Simulation summary

A selenium-for-titanium substitution in antiferrodistortive SrTiO3 (1 of 8 replaced) was studied in DFT-LDA (remark: doubtful: it includes the strain energy of another functional's geometry), where its substitution energy E_sub equals 8.39 eV.
A neutral vacant oxygen site (site 1 of 6) in Mg2CuTeO6 in P1, #1 (periodic cell with 30 atoms) was studied in PBEsol+U, where its total spin moment per cell equals 3 μB and its maximum local spin moment equals 0.707 μB.
Within rVV10, an iodine-for-tellurium substitution (site 3 of 4) in WMo2VTe8 in Pmm2, #25 (1 of 16 replaced) is found to have a DOS within ~0.4 eV of E_F of 0.302 states/eV per atom, a degree of spin polarisation around E_F of -9.99 %, a total spin moment per cell of 0.615 μB and a maximum local spin moment of 0.524 μB.
Within MS0, Li2AcBS4 (100) in I-42m, #121 (slab thickness = 9.5 Å) is found to have an IP of 6.24 eV.
HfCoGe (100) in Pnma, #62 (slab thickness = 12.8 Å) was studied in MACE-MPA-0 (machine-learned potential), where its surface energy per unit area equals 2.19 J/m^2.
Within SCAN, the neutral indium self-interstitial in InGa5P3Sb3 in P1, #1 (relative to the pure elements, supercell of 24 atoms) (remark: doubtful: it includes the strain energy of another functional's geometry) is found to have a formation energy E_f of 2.19 eV.
A lead-for-indium substitution (site 1 of 4) in ordered In0.5Ga0.5P0.875As0.125 in Cm, #8 (1 of 12 replaced) was studied in r²SCAN+rVV10, where its calculated largest energy gap near the Fermi level equals 0.901 eV and its calculated energy gap between occupied and unoccupied states equals 0.000 eV.
Within DFT (PBEsol), Ba2CuAg3O4 in C2/m, #12 is found to have an absorption edge at α = 10 μm⁻¹ of 2.311 eV, a R(589 nm) of 25.73 %, a real part of the complex refractive index at 589 nm of 3.031, a k at 589 nm of 0.272, a real part of the complex refractive index at 193 nm of 1.611 and a k at 193 nm of 1.321.